Simulation summary

| crystal | space group | case | functional | mean distance to the nearest neighbour [Å] | shortest distance from Y to its first shell of neighbours [Å] | longest distance from Y to its first shell of neighbours [Å] |
|---|---|---|---|---|---|---|
| Pt₂ScYMg | I4̄m2, No. 119 | (001) plane strained biaxially by +1.5%, remaining dimensions unchanged | r2SCAN | 2.798 | 3.247 | 3.247 |